Simulation summary

Q: What does HISS give for As on Ga's site next to interstitial H in zinc-blende GaAs (space group F-43m) (net spin 0 μB at charge +1 and 1 μB at charge 0, in a metastable form at charge +1) (remark: one charge is never the lowest (negative U); this method missed its lab check)?
A: The E(+/0) - E_VBM is 0.81 eV and the E_CBM - E(+/0) is 0.91 eV.

Task: estimate the HSE06 hybrid DFT result for Na incorporated on the Si sublattice (Na_Si) in HfSiO₄ (space group I4₁/amd) (remark: a charge may not be stable; the host's gap may be too narrow).
Answer: E(3+/2+) - E_VBM 1.10 eV, E_CBM - E(3+/2+) 6.15 eV, E(2+/+) - E_VBM 1.25 eV and E_CBM - E(2+/+) 5.99 eV

Task: estimate the HISS result for a vacancy–Mg defect pair (Vac_Ga–Mg_Ga) in beta-Ga₂O₃ (at Ga sites with 4 O neighbors (average 1.84 Å) and 4 O neighbors (average 1.84 Å), spin moment 1 μB in the +1 charge state and 2 μB in the 0 charge state, with the 0 charge state in a metastable structure) (remark: the same atoms are lower as another defect; one charge is never the lowest (negative U); the pair isn't bound at some charges; this method missed its lab check).
Answer: E(+/0) - E_VBM 2.28 eV and E_CBM - E(+/0) 3.11 eV

Task: estimate the r2SCAN with HSE06 band edges result for Si incorporated on the Al sublattice (Si_Al) in ordered In₀.₂₅Al₀.₇₅As (space group P4̄3m) (ordered phase of the alloy) (remark: this method missed its lab check).
Answer: E(+/-) - E_VBM 2.02 eV and E_CBM - E(+/-) 0.13 eV

Task: estimate the r2SCAN with HSE06 band edges result for interstitial Pt in ZrSiO4 (space group I41/amd) (remark: a lower state may be missing; spin-orbit coupling matters here, and is left out; less sure for a partly filled d or f shell; the host's gap may be too narrow).
Answer: E(0/2-) - E_VBM 4.93 eV and E_CBM - E(0/2-) 1.52 eV

Task: estimate the r2SCAN with HSE06 band edges result for interstitial Pt (Ptᵢ) in Si₂CN₄ (space group Aea2) (remark: a lower state may be missing; spin-orbit coupling matters here, and is left out; less sure for a partly filled d or f shell; an unsure finite-size correction; the host's gap may be too narrow).
Answer: E(2+/0) - E_VBM 1.75 eV and E_CBM - E(2+/0) 4.03 eV

Q: What does HSE06 hybrid DFT give for free-standing 2H-MoS₂ monolayer with Ti at the S site (remark: a charge is only barely stable; such values missed their lab check)?
A: The E(0/-) - E_VBM is 2.10 eV, the E_CBM - E(0/-) is 0.12 eV and the vacuum-referenced (0/-1) charge transition level is -4.28 eV.

Q: What does r2SCAN meta-GGA give for an O–O defect pair (O_F–O_F) in cubic CaF₂ (energetically preferred configuration in each charge state) (remark: not checked against measurements)?
A: The E(+/0) - E_VBM is 3.15 eV, the pressure coefficient of the (+1/0) transition level relative to the valence band maximum is -28 meV/GPa and the pressure dependence of the (+1/0) level depth below E_C, d(E_C − E_T)/dP is 95 meV/GPa.

Task: estimate the HSE06 + a hydrogenic model with r2SCAN's band mass result for interstitial Ag (Agᵢ) in ordered AlSb₀.₁₂₅As₀.₈₇₅ (space group F4̄3m) (ordered phase of the alloy) (remark: a lower state may be missing; less sure for a partly filled d or f shell; this method missed its lab check).
Answer: E(+/0) - E_VBM 1.63 eV and E_CBM - E(+/0) 0.03 eV

Task: estimate the r2SCAN with HSE06 band edges result for Hf incorporated on the Ga sublattice (Hf_Ga) in luzonite Ga₀.₇₅Al₀.₂₅As (space group P4̄3m) (ordered phase of the alloy) (remark: spin-orbit coupling matters here, and is left out; less sure for a partly filled d or f shell; this method missed its lab check).
Answer: E(+/0) - E_VBM 1.33 eV and E_CBM - E(+/0) 0.34 eV

Q: What does DD-RSH-CAM give for interstitial Pd (Pdᵢ) in Al₇BN₈ (space group Cm) (ordered phase of the alloy) (remark: a lower state may be missing; less sure for a partly filled d or f shell; this method missed its lab check)?
A: The E(4+/2+) - E_VBM is 0.60 eV, the E_CBM - E(4+/2+) is 5.30 eV, the E(2+/+) - E_VBM is 1.18 eV, the E_CBM - E(2+/+) is 4.72 eV, the E(+/0) - E_VBM is 2.09 eV and the E_CBM - E(+/0) is 3.80 eV.

Q: What does DD-RSH-CAM give for Er incorporated on the Ba sublattice (Er_Ba) in tetragonal perovskite BaTiO₃ (remark: the perfect host is probably unstable at 0 K; this method missed its lab check; 4f levels left out)?
A: The E(+/0) - E_VBM is 3.66 eV and the E_CBM - E(+/0) is 0.65 eV.

Q: What does r2SCAN+rVV10 give for Co on Hf's site in free-standing monolayer 1T-HfSe2 (remark: such values missed their lab check)?
A: The E(-/2-) - E_VBM is 1.03 eV, the E_CBM - E(-/2-) is -0.07 eV and the vacuum-referenced (-1/-2) charge transition level is -4.87 eV.

Q: What does DD-r2SCAN give for C incorporated on the Al sublattice (C_Al) in AlN (μ_tot(q = 0) = 1 μB, μ_tot(q = -1) = 0 μB)?
A: The E(0/-) - E_VBM is 4.62 eV and the E_CBM - E(0/-) is 2.03 eV.

Q: What does HSE06 hybrid DFT give for a vacancy–Ca defect pair (Vac_O–Ca_Hf) in monoclinic HfO₂ (space group P2₁/c) (energetically preferred configuration in each charge state) (remark: its two charges lie on unlike sites or axes; not checked against measurements)?
A: The E(0/-) - E_VBM is 4.31 eV, the pressure coefficient of the (0/-1) transition level relative to the valence band maximum is 1 meV/GPa and the pressure dependence of the (0/-1) level depth below E_C, d(E_C − E_T)/dP is -1 meV/GPa.

Task: estimate the DD-r2SCAN result for a vacancy–Al defect pair (Vac_C–Al_C) in cubic diamond (C) (μ_tot(q = +1) = 0 μB, μ_tot(q = 0) = 1 μB).
Answer: E(+/0) - E_VBM 0.78 eV and E_CBM - E(+/0) 4.81 eV

Q: What does HSE06 hybrid DFT give for a Si–Sb defect pair (Siᵢ–Sb_Si) in Si (μ_tot(q = 0) = 1 μB, μ_tot(q = -1) = 0 μB) (remark: it has rearranged away from the named sites)?
A: The E(0/-) - E_VBM is 0.83 eV and the E_CBM - E(0/-) is 0.31 eV.

Task: estimate the DD-r2SCAN result for antisite Ga on the P sublattice (Ga_P) in GaP (μ_tot(q = 0) = 2 μB, μ_tot(q = -1) = 1 μB) (remark: the spin is unsure).
Answer: E(0/-) - E_VBM 0.86 eV and E_CBM - E(0/-) 1.49 eV

Q: What does G0W0@r2SCAN + r2SCAN+rVV10 relaxation energies give for Pb on Al's site in Al2SbAs (space group P-4m2) (an ordered alloy) (remark: spin-orbit coupling matters here, and is left out; not converged with the cell's size; not checked against measurements)?
A: The E(+/0) - E_VBM is 1.12 eV.

Q: What does G0W0@r2SCAN + r2SCAN relaxation energies give for Se on O's site in B-Nb2O5 (space group C2/c) (on the 8f site with 2 Nb neighbours at a mean 1.94 Å) (remark: a charge may not be stable; the host's gap is unsure; not converged with the cell's size; not checked against measurements)?
A: The E(5+/4+) - E_VBM is 2.08 eV.

Task: estimate the HSE06 hybrid DFT result for N incorporated on the O sublattice (N_O) in MgO (μ_tot(q = +2) = 1 μB, μ_tot(q = +1) = 2 μB) (remark: one charge is never the lowest (negative U)).
Answer: E(2+/+) - E_VBM 0.13 eV and E_CBM - E(2+/+) 6.41 eV

Task: estimate the HSE06 hybrid DFT result for Ag incorporated on the Ga sublattice (Ag_Ga) in ordered Ga₀.₅Al₀.₅Sb (space group P4̄m2) (ordered phase of the alloy) (remark: spin-orbit coupling matters here, and is left out; may be too deep; less sure for a partly filled d or f shell).
Answer: E(0/-) - E_VBM 0.20 eV, E_CBM - E(0/-) 0.89 eV, E(-/2-) - E_VBM 0.53 eV and E_CBM - E(-/2-) 0.56 eV

Q: What does HSE06 hybrid DFT give for interstitial Au (Auᵢ) in ordered PbZr₀.₅Ti₀.₅O₃ (space group R3m) (remark: a lower state may be missing; spin-orbit coupling matters here, and is left out; less sure for a partly filled d or f shell; an unsure finite-size correction; the host's gap is unsure; this method missed its lab check)?
A: The E(5+/3+) - E_VBM is 0.48 eV and the E_CBM - E(5+/3+) is 3.44 eV.

Task: estimate the HSE06 hybrid DFT result for Na on Bi's site in Aurivillius-phase SrBi2Ta2O9 (space group Cmc21) (remark: the host's gap is unsure).
Answer: E(3+/+) - E_VBM 1.13 eV and E_CBM - E(3+/+) 2.62 eV

Q: What does G0W0@r2SCAN + r2SCAN relaxation energies give for interstitial Au (Auᵢ) in ordered Hf₀.₅Zr₀.₅O₂ (space group Cmmm) (remark: a lower state may be missing; spin-orbit coupling matters here, and is left out; less sure for a partly filled d or f shell; the carriers may be the host's own; the host's gap may be too narrow; not converged with the cell's size; not checked against measurements)?
A: The E(3+/+) - E_VBM is 1.71 eV and the E(+/-) - E_VBM is 3.87 eV.

Q: What does DD-RSH-CAM give for Li on Y's site in YAl3N4 (space group Cm) (an ordered alloy) (remark: not converged with the cell's size)?
A: The E(+/0) - E_VBM is 1.67 eV and the E_CBM - E(+/0) is 2.59 eV.

Task: estimate the r2SCAN meta-GGA result for B on Si's site next to interstitial Cu in alpha-quartz SiO2 (space group P3221) (net spin 1 μB at charge -1 and 0 μB at charge -2, in a metastable form at charge -1) (remark: it has rearranged away from the named sites; one charge is never the lowest (negative U); this method missed its lab check).
Answer: E(-/2-) - E_VBM 3.97 eV and E_CBM - E(-/2-) 2.63 eV

Q: What does DD-RSH-CAM give for In incorporated on the Zr sublattice (In_Zr) in ZrO₂ (space group P4₂/nmc) (remark: this method missed its lab check)?
A: The E(+/-) - E_VBM is 2.17 eV and the E_CBM - E(+/-) is 4.47 eV.

Q: What does DD-RSH-CAM give for Ir incorporated on the Ga sublattice (Ir_Ga) in ordered Ga₀.₁₂₅Al₀.₈₇₅N (space group Cm) (ordered phase of the alloy) (remark: spin-orbit coupling matters here, and is left out; less sure for a partly filled d or f shell)?
A: The E(-/2-) - E_VBM is 5.01 eV, the E_CBM - E(-/2-) is 0.98 eV, the E(2-/3-) - E_VBM is 5.62 eV and the E_CBM - E(2-/3-) is 0.36 eV.

Task: estimate the DD-RSH-CAM result for Sn incorporated on the Bi sublattice (Sn_Bi) in rhombohedral Bi₂Se₃ (space group R3̄m) (remark: spin-orbit coupling matters here, and is left out; this method missed its lab check).
Answer: E(+/-) - E_VBM 0.45 eV and E_CBM - E(+/-) 0.29 eV

Task: estimate the DD-RSH-CAM result for Ir incorporated on the Zn sublattice (Ir_Zn) in ordered inverse spinel Zn₂SnO₄ (space group P4₁22) (at the 4a Wyckoff position with 6 O nearest neighbours, average distance 2.13 Å) (remark: spin-orbit coupling matters here, and is left out; less sure for a partly filled d or f shell; the host's gap may be too wide).
Answer: E(3+/2+) - E_VBM 1.16 eV, E_CBM - E(3+/2+) 3.62 eV, E(2+/+) - E_VBM 2.36 eV and E_CBM - E(2+/+) 2.41 eV

Task: estimate the HSE06 hybrid DFT result for a single-atom Ni adsorbate on free-standing puckered GeS monolayer (remark: the same atoms are lower as another defect; such values missed their lab check).
Answer: E(+/0) - E_VBM 1.06 eV, E_CBM - E(+/0) 1.40 eV, vacuum-referenced (+1/0) charge transition level -4.54 eV, E(0/-) - E_VBM 1.61 eV, E_CBM - E(0/-) 0.85 eV and vacuum-referenced (0/-1) charge transition level -3.98 eV